Computed values

Calculations on BaSn2VF8 (No. 2) with r2SCAN+U yield a specific heat at constant volume at 298 K of 0.465 J/g·K. Calculations on KNa2Sb (No. 225) with r2SCAN+rVV10 yield a specific heat at constant volume at 298 K of 0.469 J/g·K. Calculations on SrLaAuSe2S (Cmcm) with r2SCAN+rVV10 yield a specific heat at constant volume at 298 K of 0.235 J/g·K. Calculations on Y3RhO6 (No. 148) with r2SCAN meta-GGA yield a specific heat at constant volume at 298 K of 0.423 J/g·K. Calculations on AgNiRuF6 (No. 163) with r2SCAN+U yield a specific heat at constant volume at 298 K of 0.504 J/g·K. With r2SCAN meta-GGA, we obtain for TlNbB2O6 (No. 33) a specific heat at constant volume at 298 K of 0.390 J/g·K. With r2SCAN meta-GGA, we obtain for SmSF (No. 129) a specific heat at constant volume at 298 K of 0.336 J/g·K. Calculations on CaZnGeO4 (Cmcm) with r2SCAN meta-GGA yield a specific heat at constant volume at 298 K of 0.550 J/g·K. Calculations on KLaP2S6 (P21/c) with r2SCAN meta-GGA yield a specific heat at constant volume at 298 K of 0.498 J/g·K. Calculations on Sr2P7Br (No. 198) with r2SCAN meta-GGA yield a specific heat at constant volume at 298 K of 0.465 J/g·K. With r2SCAN meta-GGA, we obtain for MnCr2S4 (C2/m) a specific heat at constant volume at 298 K of 0.540 J/g·K. Calculations on NaCaSiO3(OH) (No. 4) with r2SCAN meta-GGA yield a specific heat at constant volume at 298 K of 0.832 J/g·K. Calculations on BiInS (No. 12) with r2SCAN+rVV10 yield a specific heat at constant volume at 298 K of 0.200 J/g·K. Calculations on indium monosulfide (InS) (No. 160) with r2SCAN+rVV10 yield a specific heat at constant volume at 298 K of 0.322 J/g·K. With r2SCAN meta-GGA, we obtain for TiFeRuGe (No. 216) a specific heat at constant volume at 298 K of 0.324 J/g·K. With r2SCAN meta-GGA, we obtain for ordered Mg0.5Cd0.5SiP2 (No. 82) a specific heat at constant volume at 298 K of 0.528 J/g·K. With r2SCAN+U, we obtain for Ba2CoGe2O7 (No. 113) a specific heat at constant volume at 298 K of 0.397 J/g·K. Calculations on Ca6P3N (R-3) with r2SCAN+rVV10 yield a specific heat at constant volume at 298 K of 0.651 J/g·K. Calculations on MnSc2SnO6 (No. 146) with r2SCAN+U yield a specific heat at constant volume at 298 K of 0.538 J/g·K. Calculations on yttrium oxyorthogermanate (Y2GeO5) (No. 62) with r2SCAN meta-GGA yield a specific heat at constant volume at 298 K of 0.461 J/g·K. With r2SCAN meta-GGA, we obtain for Ga2Se2S (Cc) a specific heat at constant volume at 298 K of 0.350 J/g·K. Calculations on KNaSmTaO5 (No. 129) with r2SCAN meta-GGA yield a specific heat at constant volume at 298 K of 0.383 J/g·K. Calculations on BaFe(SeO4)2 (No. 2) with r2SCAN+U yield a specific heat at constant volume at 298 K of 0.467 J/g·K. Calculations on BaYAgO3 (No. 11) with r2SCAN meta-GGA yield a specific heat at constant volume at 298 K of 0.338 J/g·K. Calculations on neodymium oxide (Nd2O3) (No. 206) with r2SCAN meta-GGA yield a specific heat at constant volume at 298 K of 0.311 J/g·K. Calculations on Bi3InSe6 (R3m) with r2SCAN+rVV10 yield a specific heat at constant volume at 298 K of 0.200 J/g·K. With r2SCAN meta-GGA, we obtain for La4SiO8 (No. 62) a specific heat at constant volume at 298 K of 0.360 J/g·K. Calculations on Sr5Sb3F (No. 140) with r2SCAN+rVV10 yield a specific heat at constant volume at 298 K of 0.264 J/g·K. With r2SCAN+U, we obtain for ZnMnTi(PO4)3 (No. 9) a specific heat at constant volume at 298 K of 0.650 J/g·K. Calculations on xenotime-type lutetium arsenate with r2SCAN meta-GGA yield a specific heat at constant volume at 298 K of 0.350 J/g·K. Calculations on Sr4PBr5 (C2/m) with r2SCAN+rVV10 yield a specific heat at constant volume at 298 K of 0.310 J/g·K. Calculations on Fe3O2(PO4)2 (No. 14) with r2SCAN+U yield a specific heat at constant volume at 298 K of 0.653 J/g·K.